Calculated properties

compound  system  method  remark  result
gas-phase reaction SiPh(OMe)3 + HF → SiPhF(OMe)2 + MeOH  -  r2SCAN-D4//PBE0-D3(BJ)  not checked against measurements  reaction enthalpy at 298 K -40.8 kJ/mol
gas-phase reaction SnH3(NMe2) → SnH2 + HNMe2  -  PBE0-D3(BJ)  not checked against measurements  reaction enthalpy at 298 K 67.1 kJ/mol; reaction entropy at 298 K and 1 bar 151 J/(mol K)
exchange reaction ZnCl<sub>2</sub>(g) + Al(CH<sub>3</sub>)<sub>3</sub>(g) → Zn(CH<sub>3</sub>)Cl(g) + Al(CH<sub>3</sub>)<sub>2</sub>Cl(g)  -  PBE0-D3(BJ)//ωB97X-D3(BJ)  not checked against measurements  reaction enthalpy at 298 K -49.4 kJ/mol
the gas-phase ligand exchange Ir(acac)(cod) + AlH3 → IrH(cod) + AlH2(acac)  acac: acetylacetonate, cod: 1,5-cyclooctadiene  r2SCAN-D4//ωB97X-D3(BJ)  not checked against measurements  reaction enthalpy at 298 K -66.7 kJ/mol
gas-phase reaction AlH(CH3)Br → Al(CH3)Br + H  -  optB88-vdW//PBE0-D3(BJ)  not checked against measurements  reaction enthalpy at 298 K 337.7 kJ/mol
the gas-phase reaction SbH2(OtBu) → SbH2(OH) + Me2C=CH2  -  PBE0-D3(BJ)  not checked against measurements  reaction enthalpy at 298 K 65.2 kJ/mol; reaction entropy at 298 K and 1 bar 172 J/(mol K)
exchange reaction Al(CH<sub>3</sub>)<sub>2</sub>Cl(g) + SiH<sub>2</sub>Cl<sub>2</sub>(g) → AlH(CH<sub>3</sub>)Cl(g) + SiHCl<sub>2</sub>CH<sub>3</sub>(g)  -  r2SCAN-D4//ωB97X-D3(BJ)  not checked against measurements  reaction enthalpy at 298 K -10.2 kJ/mol
gas-phase reaction Ir(allyl)(cod) + H2 → IrH(cod) + propene  cod: 1,5-cyclooctadiene  ωB97M(2)//PBE0-D3(BJ)  not checked against measurements  reaction enthalpy at 298 K 135.2 kJ/mol
the gas-phase reaction ZrCl3(StBu) → ZrCl3(SH) + Me2C=CH2  -  r2SCAN-D4//PBE0-D3(BJ)  not checked against measurements  reaction enthalpy at 298 K 79.7 kJ/mol
SnCl<sub>4</sub> + SiHCl<sub>3</sub> → Sn(SiCl<sub>3</sub>)Cl<sub>3</sub> + HCl (silylation, gas phase)  -  ωB97M-V//ωB97X-D3(BJ)  not checked against measurements  reaction enthalpy at 298 K 50.5 kJ/mol; Gibbs energy of reaction at 100 °C and 1 bar 54.3 kJ/mol; Gibbs energy of reaction at 200 °C and 1 bar 56.4 kJ/mol; Gibbs energy of reaction at 300 °C and 1 bar 58.5 kJ/mol; Gibbs energy of reaction at 400 °C and 1 bar 60.8 kJ/mol
gas-phase protolysis Pt(MeCp)(CH3)3 + HCOOH → Pt(HCOO)(CH3)3 + MeCpH  MeCpH: 1-methylcyclopentadiene  ωB97M-V//ωB97X-D3(BJ)  this method missed its lab check on transition metals' reaction enthalpies  reaction enthalpy at 298 K 52.2 kJ/mol; Gibbs energy of reaction at 100 °C and 1 bar 49.0 kJ/mol; Gibbs energy of reaction at 200 °C and 1 bar 47.6 kJ/mol; Gibbs energy of reaction at 300 °C and 1 bar 46.1 kJ/mol; Gibbs energy of reaction at 400 °C and 1 bar 44.5 kJ/mol
gas-phase reaction SiBr3N(CH3)2 → SiBr2N(CH3)2 + Br  -  ωB97M-V//PBE0-D3(BJ) in PySCF  not checked against measurements  reaction enthalpy at 298 K 377.9 kJ/mol